Calculated properties

AgZn₂Zr (space group P4/mmm, tetragonal)
functional: DFT-PBEsol
elastic constant C13: 105.7 GPa
elastic constant C33: 129.3 GPa
elastic constant C44: 75.80 GPa
direction-averaged ωp: 5.977 eV
free-carrier plasma energy in the ab plane: 6.044 eV
intraband plasma energy for polarisation parallel to the c axis: 5.840 eV

FePb₂ (space group I4/mcm, tetragonal)
functional: DFT-r2SCAN
elastic constant C13: 39.48 GPa
elastic constant C33: 111.2 GPa
elastic constant C44: 19.34 GPa
max. atomic spin moment ms: 3.054 μ_B
VRH Poisson's ratio: 0.308
speed of sound (longitudinal, polycrystalline): 2.880 km/s

GaNi₂V (space group P4/mmm, tetragonal)
functional: DFT-PBEsol
elastic constant C13: 180.3 GPa
elastic constant C33: 249.0 GPa
elastic constant C44: 128.5 GPa
direction-averaged ωp: 5.515 eV
free-carrier plasma energy in the ab plane: 5.442 eV
intraband plasma energy for polarisation parallel to the c axis: 5.659 eV

AlLaPd₂ (space group R3̄m, rhombohedral)
functional: DFT-HSE06
elastic constant C13: 61.72 GPa
elastic constant C33: 114.7 GPa
elastic constant C44: 24.77 GPa
VRH Poisson's ratio: 0.343
speed of sound (longitudinal, polycrystalline): 4.135 km/s
S-wave velocity of the polycrystalline material: 2.020 km/s

BiI₆In₂Na (space group R3, rhombohedral)
functional: DFT-PBEsol
elastic constant C13: 11.66 GPa
elastic constant C33: 13.00 GPa
elastic constant C44: 4.17 GPa
VRH Poisson's ratio: 0.414
speed of sound (longitudinal, polycrystalline): 1.874 km/s
S-wave velocity of the polycrystalline material: 0.719 km/s

HfCu (space group P4/nmm)
functional: SOGGA
elastic constant C13: 118.3 GPa
elastic constant C33: 202.2 GPa
elastic constant C44: 79.71 GPa
VRH Poisson's ratio: 0.305
speed of sound (longitudinal, polycrystalline): 4.275 km/s
S-wave velocity of the polycrystalline material: 2.266 km/s

Ba₂H₂Se (space group P3̄m1, trigonal)
functional: DFT-PBEsol
elastic constant C13: 23.65 GPa
elastic constant C33: 60.83 GPa
elastic constant C44: 20.83 GPa
VRH Poisson's ratio: 0.266
speed of sound (longitudinal, polycrystalline): 3.625 km/s
S-wave velocity of the polycrystalline material: 2.045 km/s

LaPSeY (space group R3m, rhombohedral)
functional: DFT-PBEsol
elastic constant C13: 62.38 GPa
elastic constant C33: 122.5 GPa
elastic constant C44: 68.58 GPa
direction-averaged ωp: 4.358 eV
free-carrier plasma energy in the ab plane: 4.518 eV
intraband plasma energy for polarisation parallel to the c axis: 4.019 eV

HfSiZn₂ (space group P4/mmm, tetragonal)
functional: DFT-PBEsol
elastic constant C13: 81.80 GPa
elastic constant C33: 182.0 GPa
elastic constant C44: 75.17 GPa
direction-averaged ωp: 6.283 eV
free-carrier plasma energy in the ab plane: 6.572 eV
intraband plasma energy for polarisation parallel to the c axis: 5.661 eV

Al₂Co₇ (space group P3̄m1, trigonal)
functional: DFT-r2SCAN
elastic constant C13: 81.13 GPa
elastic constant C33: 352.1 GPa
elastic constant C44: 88.36 GPa
max. atomic spin moment ms: 2.141 μ_B
VRH Poisson's ratio: 0.268
speed of sound (longitudinal, polycrystalline): 6.393 km/s

InOY₂ (space group R3̄m, rhombohedral)
functional: DFT-PBEsol
elastic constant C13: 59.92 GPa
elastic constant C33: 158.5 GPa
elastic constant C44: 61.41 GPa
direction-averaged ωp: 3.948 eV
free-carrier plasma energy in the ab plane: 4.495 eV
intraband plasma energy for polarisation parallel to the c axis: 2.520 eV

YAuSTe (space group R-3m)
functional: HSE12
elastic constant C13: 46.73 GPa
elastic constant C33: 104.2 GPa
elastic constant C44: 22.69 GPa
VRH Poisson's ratio: 0.374
speed of sound (longitudinal, polycrystalline): 3.544 km/s
S-wave velocity of the polycrystalline material: 1.589 km/s